{"formula": "Fe9CoPt2", "sg": "C2/m", "case": "biaxially strained by +4.5% in the (001) plane", "xc": "SevenNet-l3i5 (machine-learned potential)", "strain energy [meV atom⁻¹]": 37.73, "direction-averaged in-plane stress σ_ip (positive for tension) [GPa]": 10.06}
{"formula": "In7P2As3Sb2", "sg": "R3m", "case": "[0001] axis strained by +1.5%, remaining dimensions unchanged", "xc": "DFT-r2SCAN", "strain energy [meV atom⁻¹]": 2.135, "tension-positive uniaxial stress [GPa]": 1.552}
{"formula": "CdZn4S2Se3", "sg": "Imm2", "case": "-3% biaxial strain in the (100) plane, other dimensions held", "xc": "PET-OMat-S (machine-learned potential)", "strain energy [meV atom⁻¹]": 19.17, "direction-averaged in-plane stress σ_ip (positive for tension) [GPa]": -4.664}
{"formula": "MgGa2O4", "sg": "Pnma", "case": "strained +3.38% in shear between [100] and [010]", "xc": "PET-OMAD-S (machine-learned potential)", "strain energy [meV atom⁻¹]": 1.860, "shear stress [GPa]": 1.839}
{"formula": "CaZrSiGeO7", "sg": "P1", "case": "biaxially strained by -0.8% in the (001) plane", "xc": "DFT-PBEsol", "strain energy [meV atom⁻¹]": 1.263, "direction-averaged in-plane stress σ_ip (positive for tension) [GPa]": -1.688}
{"formula": "Pt5Pd2Zn", "sg": "I4/mmm", "case": "+2.4% biaxial strain in the (100) plane, other dimensions held", "xc": "DFT-r2SCAN", "remark": "doubtful", "strain energy [meV atom⁻¹]": 24.27}
{"formula": "MgAu5Ag2", "sg": "I4/mmm", "case": "+1.5% biaxial strain in the (100) plane", "xc": "PET-OMAD-S (machine-learned potential)", "strain energy [meV atom⁻¹]": 2.824, "direction-averaged in-plane stress σ_ip (positive for tension) [GPa]": 1.744}
{"formula": "Ir3Pt2Al5", "sg": "P4/mmm", "case": "biaxially strained by +2% in the (001) plane", "xc": "DFT-r2SCAN", "remark": "doubtful", "strain energy [meV atom⁻¹]": 5.287}